{"compound": "La3RhAl3Sn2", "space_group": "P31m", "system": "Sb substituting for Sn, 1 in 6", "method": "r²SCAN", "lattice constant a [Å]": 7.547, "lattice constant c [Å]": 4.529, "mean distance from the doped site to its 9 nearest neighbours [Å]": 3.219, "change in volume per atom [%]": 0.196}
{"compound": "tetragonal CoNi₂Zn", "space_group": "P4/mmm, no. 123", "method": "optPBE-vdW", "remark": "doubtful: it includes the strain energy of another functional's geometry", "energy of formation [eV per atom]": -0.08}